[r2SCAN+rVV10] NiS4Sc2 (C2/m, #12) (remark: not the ground state): hole mass (harmonic mean over directions) = 0.948 m_e, shear modulus (Hill average) = 28.56 GPa, Young's modulus (Hill average) = 71.57 GPa, highest zone-centre vibration of the computed cell = 381.4 cm⁻¹, largest spin moment on one atom = 1.459 μB, Poisson's ratio (Hill average) = 0.253
[DFT (PBEsol)] Ga4InP5 (R3m, #160): hole mass (harmonic mean over directions) = 0.250 m_e, shear modulus (Hill average) = 46.92 GPa, Young's modulus (Hill average) = 117.7 GPa, elastic constant C11 = 148.9 GPa, elastic constant C12 = 47.46 GPa
[r2SCAN+D3(BJ)] BiRhBr6 (C2): hole mass (harmonic mean over directions) = 2.016 m_e
[mBEEF] BaHfN2 (I-42d): hole mass (harmonic mean over directions) = 0.786 m_e
[r2SCAN meta-GGA] Ge2S3SbScSe2 (Cm, #8) (remark: doubtful): hole mass (harmonic mean over directions) = 0.203 m_e
[MS1] BN2Na2Rb (I4/mmm, #139) (remark: doubtful): hole mass (harmonic mean over directions) = 2.438 m_e
[r2SCAN meta-GGA] Cd2S4SeZn3 (Imm2, #44): hole mass (harmonic mean over directions) = 0.416 m_e
[DFT (PBEsol)] K2Na2Te4Ti (C222, #21): hole mass (harmonic mean over directions) = 0.792 m_e
[DFT (PBEsol)] In2N3Sc (Immm, #71): hole mass (harmonic mean over directions) = 0.426 m_e, shear modulus (Hill average) = 105.2 GPa, Young's modulus (Hill average) = 266.2 GPa, Poisson's ratio (Hill average) = 0.265, longitudinal speed of sound in a polycrystal = 6.756 km/s
[TM] CoPS (Pmn21, #31) (remark: doubtful: the gap is so narrow that the bands may be inverted): hole mass (harmonic mean over directions) = 0.371 m_e
[HSE06 hybrid DFT] F10HgIn2Mg (P-1, #2) (remark: doubtful): hole mass (harmonic mean over directions) = 5.213 m_e
[r2SCAN meta-GGA] AlBeInSe2Te2 (C2, #5): hole mass (harmonic mean over directions) = 0.391 m_e, shear modulus (Hill average) = 23.83 GPa, Young's modulus (Hill average) = 59.91 GPa, highest zone-centre vibration of the computed cell = 460.9 cm⁻¹, energy of mixing from BeInAlSe4 and BeInAlTe4 in the I-4 structure = 15.53 meV/atom, Poisson's ratio (Hill average) = 0.257
[DFT-LDA] CuScGeS4 (I-4): hole mass (harmonic mean over directions) = 2.248 m_e
[DFT-LDA] Pb2Hg2Zn3Te7 (R3m): hole mass (harmonic mean over directions) = 0.504 m_e
[DFT-LDA] SeSr4Te3 (Cmmm, #65): hole mass (harmonic mean over directions) = 0.343 m_e, shear modulus (Hill average) = 25.38 GPa, Young's modulus (Hill average) = 63.29 GPa, Poisson's ratio (Hill average) = 0.247, longitudinal speed of sound in a polycrystal = 3.855 km/s
[EV93] BiFO2Pb (P21/m, #11) (remark: doubtful): hole mass (harmonic mean over directions) = 2.117 m_e